Calculated properties

Crystal; Space group; Method; Remark; E_form [eV atom⁻¹]; observed
tetragonal Ti3Te2; No. 139; RPA@r2SCAN; -; -0.61; -
Mg2PtAuGa; C2/c; SG4; -; -0.58; -
Cs2AgCl; P4/mmm; r²SCAN; -; -1.05; -
rhombohedral Li3Ag3Sb2O8; No. 146; AM05; -; -1.01; -
cubic HgRh2O4; No. 227; r²SCAN; -; -0.78; -
monoclinic ordered CsHgBrI0.5Cl1.5; No. 6; PBEsol; -; -1.18; -
cubic Cu3AsS4; No. 215; LDA; -; -0.32; Cu3AsS4 (enargite, Pmn21): formation enthalpy -179 kJ/mol (298.15 K)
rhombohedral Nb2W3Al; No. 166; HSE06; -; -0.06; -
tetragonal CaMgF4; No. 88; HSE06; doubtful: it includes the strain energy of another functional's geometry; -3.84; -
rhombohedral Au3NbSe3Te; No. 160; PET-OMat-S+D3(BJ) (machine-learned potential); -; -0.20; -
trigonal dimolybdenum boride; No. 162; PET-MAD-S 1.6 (machine-learned potential); -; -0.19; Mo2B (I4/mcm): formation enthalpy -25.5 kcal/mol (298 K)
Ni5Ge; C2/m; LDA; doubtful: it includes the strain energy of another functional's geometry; -0.16; -
orthorhombic SnSi5; No. 44; SCAN+rVV10; -; 0.08; -
NbAgCo4; F-43m; optPBE-vdW; -; 0.01; -
PdAl; P213; LDA; -; -0.96; PdAl (phase not stated): formation enthalpy -39 kcal/mol (298 K)
rhombohedral ordered Zr0.25Ti0.75S2; No. 166; SevenNet-0 (machine-learned potential); -; -1.33; -
HfSe2; P21/c; MS0; -; -1.24; -
tetragonal ordered Mg0.75Cd0.125Zn0.125Te; No. 123; BLYP; doubtful: it includes the strain energy of another functional's geometry; -0.70; -
Y2Cu2GeSn; P3m1; r²SCAN; -; -0.70; -
tetragonal LaRhSn3; No. 107; r²SCAN; -; -0.70; -
orthorhombic LaInSe2; No. 31; PBEsol; -; -1.36; -
Cu3TaS4; P-43m; r²SCAN; -; -0.67; -
Cu2HgIn2S5; Cm; HSE06; -; -0.55; -
tetragonal Cs3TlCl4; No. 139; PET-OMat-S+D3(BJ) (machine-learned potential); -; -1.97; -
orthorhombic ordered Ge0.25Si0.75; No. 67; PBEsol; -; 0.11; -
tetragonal TiV2Sb; No. 131; r²SCAN; -; -0.29; -
Mg2AgZnHg2; C2/m; HSE06; -; -0.09; -
rhombohedral RbAg2RhF6; No. 148; r²SCAN; -; -1.81; -
Ge3Si7; Imm2; PBEsol; -; 0.01; -
tetragonal HfCuNi; No. 107; r2SCAN+rVV10; -; -0.33; -
rhombohedral SrNiCu2; No. 160; RPA@r2SCAN; -; -0.04; -
Al3NPAs; Imm2; r²SCAN; -; -0.73; -